DFT results

Crystal & Space group & Case & Method & Remark & Formation energy (E_F = E_g/2) [eV] \\
\hline
AgCuHgGeS4 & I-4 & Ge vacancy, in the growth that favours it most & r2SCAN with HSE06 band edges & further charges may be stable & 3.08 \\